With mBEEF, we obtain for Ta2Ir5RuGe4 (I4/mmm, tetragonal) (+2.4% biaxial strain in the (001) plane) a density of states within about 0.4 eV of the Fermi energy of 0.599 states/eV per atom.
With r2SCAN, we obtain for Eu4MgZn3Ge4 (Imm2, orthorhombic) a density of states within about 0.4 eV of the Fermi energy of 1.884 states/eV per atom, a spin polarization around the Fermi energy of 95.37 % and a highest spin moment of any atom of 6.497 μ_B.